| Compound | Space group | Case | Functional | Remark | Result | experiment |
|---|---|---|---|---|---|---|
| trigonal AlBP2 | P3m1 | - | hybrid DFT (HSE06) | - | calculated energy band gap 1.25 eV | - |
| antiperovskite Ca3SnO | Pm-3m | - | r²SCAN0 | - | calculated min. direct gap 1.231 eV | - |
| cubic double perovskite strontium aluminum niobate | - | +1% biaxial strain in the (110) plane, other dimensions held | DFT (r2SCAN) | - | min. optical phonon freq. at Γ (imag. as negative) 44.13 cm⁻¹; ⟨ε∞⟩ 4.236; direction-averaged n(0) 2.058 | - |
| orthorhombic InAl3P3Sb | Pmm2 | +3% biaxial strain in the (001) plane | r²SCAN+rVV10 | - | atomic volume 24.2 Å³/atom | - |
| monoclinic Cs3RbLi2P2 | Pm | +3% uniaxial strain along [100] | DFT-PBEsol | doubtful | ⟨ε∞⟩ 6.463; direction-averaged n(0) 2.542 | - |
| rhombohedral Ru2GeO | R3m | - | hybrid DFT (HSE06) | - | density of states within about 0.2 eV of the Fermi energy 0.443 states/eV per atom; mean carrier speed at the Fermi energy 3.900 10⁵ m/s | - |
| bromellite (beryllia) | - | at 2 GPa | PET-OMat-S+D3(BJ) (machine-learned potential) | - | lattice thermal conductivity at 300 K, averaged over x, y and z 372.8 W/mK; 300 K lattice thermal conductivity (LTC) transverse to the c axis 374.7 W/mK; c-axis lattice thermal conductivity at 300 K 369.0 W/mK; isotopically pure lattice thermal conductivity κ_pure at 300 K, averaged over x, y and z 380.0 W/mK | BeO (P63mc) at ambient pressure: thermal conductivity = 2.5 W/(cm K) (approximate); BeO (bromellite, P63mc) at ambient pressure: thermal conductivity = 370 W/(m K) (in the basal plane); BeO (wurtzite, P63mc) at ambient pressure: thermal conductivity = 250 W/(m K) (ceramic) |
| tetragonal BeSiP2 | I-42d | - | DFT (LDA) | - | calculated energy band gap 0.99 eV | - |
| cubic dicopper oxide (Cu2O) | Fm-3m | - | r²SCAN+rVV10 | - | calculated energy band gap 0.00 eV | Cu2O (phase not stated): band gap = 2.1 eV (298 K, from conductivity slope or optical absorption edge, not stated which) |
| Y2PdAg | P4/mmm | - | r²SCAN+SOC | - | atomic volume 22.6 Å³/atom | - |
| YAg2Zn2 | I4/mmm | +2.4% biaxial strain in the (110) plane, other dimensions held | DFT (r2SCAN) | - | mean NN distance 2.692 Å; smallest first-neighbour distance of silver 2.670 Å; maximum first-shell Ag–neighbour separation r_max 2.968 Å | - |
| TiAl3-type TaNi3 | - | -2.4% biaxial strain in the (100) plane | EAM (force field) | without LO-TO splitting | highest-frequency Γ mode without LO–TO splitting 308 cm⁻¹ | - |
| orthorhombic Na2CuAs | Cmcm | +2% uniaxial strain along [001], other dimensions held | DFT-PBEsol | - | calculated min. direct gap 0.617 eV | - |
| monoclinic Cd4Zn2SeS3Te2 | C2 | -3% biaxial strain in the (001) plane | MACE-MPA-0 (machine-learned potential) | - | atomic volume 27.1 Å³/atom | - |
| Ag4Pt2GaGe | P-6m2 | - | BLYP | doubtful: it includes the strain energy of another functional's geometry | ΔHf -0.08 eV per atom | - |
| rhombohedral Ta2AlC | R3m | - | hybrid DFT (HSE06) | - | calculated energy band gap 0.00 eV | Ta2AlC (211 MAX phase, P63/mmc): band gap = 0 eV (a metal, no gap) |